Simulation summary

Ag4(SeO3)Se [No. 198], NSP calculation
functional: HSE06
calculated smallest direct band-gap energy E_g,dir: 1.31 eV
crystallographic density D_x: 6.40 g cm⁻³